According to DFT-HSE06, Ce-doped polar orthorhombic Hf₀.₅Zr₀.₅O₂ (Pca2₁) with Ce on 3.12% of cation sites (stress-free, one quasi-random Zr16Hf15CeO64 cell, single domain, axis 1 the long one and 3 along the polarization as counted from fluorite) (remark: not checked against measurements) has a d33 of -1.8 pm/V, a d31 of -4.1 pm/V, a d32 of -2.0 pm/V, a d15 of -3.6 pm/V, a d24 of 6.3 pm/V and an effective piezoelectric coefficient d33,f of a clamped film along c of -3.46 pm/V.

According to r²SCAN+rVV10, wurtzite GaN with Mg on 12.5% of the cation sites and compensating vacancies on 4.17% of the N sites (stress-free, one quasi-random Ga42Mg6N46 cell, single domain) (remark: this method missed its lab check) has a d33 of 4.5 pm/V, a d31 of -2.2 pm/V, a d15 of -4.3 pm/V and an effective piezoelectric coefficient d33,f of a clamped film along c of 3.25 pm/V.

According to DFT (LDA), aluminum- and cerium-doped Pca2_1 Hf₀.₅Zr₀.₅O₂ with the two dopants on 6.25% and 3.12% of the cation sites respectively and 1.56% of the O sites vacant for charge compensation (stress-free, one quasi-random Zr15Hf14Al2CeO63 cell, single domain, axis 1 the long one and 3 along the polarization as counted from fluorite) (remark: not checked against measurements) has a d33 of -5.2 pm/V, a d31 of 0.8 pm/V, a d32 of -3.8 pm/V, a d15 of 0.3 pm/V, a d24 of 13.8 pm/V and an effective piezoelectric coefficient d33,f of a clamped film along c of -6.16 pm/V.

According to DFT-PBEsol, wurtzite GaN with Li on 4.17% of the cation sites and Hf on 8.33% of the cation sites (stress-free, one quasi-random Ga42Hf4Li2N48 cell, single domain) (remark: the same calculation in r2SCAN+rVV10 missed its lab check) has a d33 of 4.4 pm/V, a d31 of -2.1 pm/V, a d15 of -3.5 pm/V and an effective piezoelectric coefficient d33,f of a clamped film along c of 3.10 pm/V.

At the DFT-HSE06 level, polar orthorhombic (Pca21) HfO2 with Ca on 3.12% of the cation sites and Nb on 6.25% of the cation sites (stress-free, one quasi-random Hf29Nb2CaO64 cell, single domain, axis 1 the long one and 3 along the polarization as counted from fluorite) (remark: not checked against measurements) shows a d33 of -1.5 pm/V, a d31 of -4.9 pm/V, a d32 of -1.6 pm/V, a d15 of -3.6 pm/V, a d24 of 6.4 pm/V and an effective piezoelectric coefficient d33,f of a clamped film along c of -3.20 pm/V.

According to DFT-PBEsol, AlN (wurtzite), B content 16.7% and Lu content 16.7% of cation sites (stress-free, one quasi-random Al32B8Lu8N48 cell, single domain) (remark: the same calculation in r2SCAN+rVV10 missed its lab check) has a d33 of 10.2 pm/V, a d31 of -4.5 pm/V, a d15 of -2.7 pm/V and an effective piezoelectric coefficient d33,f of a clamped film along c of 6.05 pm/V.

At the DFT-PBEsol level, wurtzite ZnO containing 41.7 at.% magnesium relative to total cations (stress-free, one quasi-random Zn28Mg20O48 cell, single domain) (remark: the same calculation in r2SCAN+rVV10 missed its lab check) shows a d33 of 15.9 pm/V, a d31 of -7.2 pm/V, a d15 of -11.0 pm/V and an effective piezoelectric coefficient d33,f of a clamped film along c of 7.85 pm/V.

According to DFT-r2SCAN, wurtzite AlN containing 41.7 at.% erbium relative to total cations (stress-free, one quasi-random Al28Er20N48 cell, single domain) (remark: the same calculation in r2SCAN+rVV10 missed its lab check) has a d33 of 22.1 pm/V, a d31 of -9.3 pm/V, a d15 of -4.4 pm/V and an effective piezoelectric coefficient d33,f of a clamped film along c of 10.66 pm/V.

At the r²SCAN+rVV10 level, wurtzite Al0.67Sc0.33N with Lu on 16.7% of the cation sites (stress-free, one quasi-random Al24Sc16Lu8N48 cell, single domain) (remark: this method missed its lab check) shows a d33 of 53.4 pm/V, a d31 of -19.1 pm/V, a d15 of -1.8 pm/V and an effective piezoelectric coefficient d33,f of a clamped film along c of 20.18 pm/V.

At the DFT (LDA) level, wurtzite Al0.75Sc0.25N with Zn on 18.8% of the cation sites and compensating vacancies on 6.25% of the N sites (stress-free, one quasi-random Al27Sc12Zn9N45 cell, single domain) (remark: the same calculation in r2SCAN+rVV10 missed its lab check) shows a d33 of 26.3 pm/V, a d31 of -9.1 pm/V, a d15 of -2.9 pm/V and an effective piezoelectric coefficient d33,f of a clamped film along c of 14.14 pm/V.

According to DFT-PBEsol, polar orthorhombic (Pca21) ZrO2 with Ni on 6.25% of the cation sites and compensating vacancies on 3.12% of the O sites (stress-free, one quasi-random Zr30Ni2O62 cell, single domain, axis 1 the long one and 3 along the polarization as counted from fluorite) (remark: not checked against measurements) has a d33 of -1.4 pm/V, a d31 of 0.1 pm/V, a d32 of -3.2 pm/V, a d15 of -0.4 pm/V, a d24 of 12.5 pm/V and an effective piezoelectric coefficient d33,f of a clamped film along c of -2.49 pm/V.

At the DFT-PBEsol level, wz-Zn₀.₆₇Mg₀.₃₃O with Hf and compensating vacancies on 4.17% and 4.17% of the cation lattice sites, respectively (stress-free, one quasi-random Zn28Mg16Hf2O48 cell, single domain) (remark: the same calculation in r2SCAN+rVV10 missed its lab check) shows a d33 of 30.6 pm/V, a d31 of -11.5 pm/V, a d15 of -8.8 pm/V and an effective piezoelectric coefficient d33,f of a clamped film along c of 13.32 pm/V.

According to DFT-HSE06, polar orthorhombic (Pca21) HfO2 with Y on 6.25% of the cation sites, compensating vacancies on 1.56% of the O sites and uncompensated vacancies on 1.56% of the O sites (stress-free, one quasi-random Hf30Y2O62 cell, single domain, axis 1 the long one and 3 along the polarization as counted from fluorite) (remark: not checked against measurements) has a d33 of -1.9 pm/V, a d31 of -3.0 pm/V, a d32 of -1.5 pm/V, a d15 of -3.0 pm/V, a d24 of 6.1 pm/V and an effective piezoelectric coefficient d33,f of a clamped film along c of -3.16 pm/V.

At the DFT-r2SCAN level, wurtzite Al₀.₆₇Sc₀.₃₃N containing 2.08 at.% lutetium relative to total cations (stress-free, one quasi-random Al31Sc16LuN48 cell, single domain) (remark: the same calculation in r2SCAN+rVV10 missed its lab check) shows a d33 of 22.0 pm/V, a d31 of -7.9 pm/V, a d15 of -2.2 pm/V and an effective piezoelectric coefficient d33,f of a clamped film along c of 11.84 pm/V.

At the DFT-r2SCAN level, lutetium-doped HfO₂ in the polar Pca2_1 phase, Lu on 6.25% of cation sites with compensating V_O on 1.56% of O sites (stress-free, one quasi-random Hf30Lu2O63 cell, single domain, axis 1 the long one and 3 along the polarization as counted from fluorite) (remark: not checked against measurements) shows a d33 of -1.4 pm/V, a d31 of -3.1 pm/V, a d32 of -1.8 pm/V, a d15 of -2.9 pm/V, a d24 of 6.6 pm/V and an effective piezoelectric coefficient d33,f of a clamped film along c of -2.88 pm/V.

At the DFT-PBEsol level, Ce-doped polar orthorhombic HfO₂ (Pca2₁) with Ce on 6.25% of cation sites (stress-free, one quasi-random Hf30Ce2O64 cell, single domain, axis 1 the long one and 3 along the polarization as counted from fluorite) (remark: not checked against measurements) shows a d33 of -2.3 pm/V, a d31 of -2.5 pm/V, a d32 of -1.9 pm/V, a d15 of -2.2 pm/V, a d24 of 7.7 pm/V and an effective piezoelectric coefficient d33,f of a clamped film along c of -3.74 pm/V.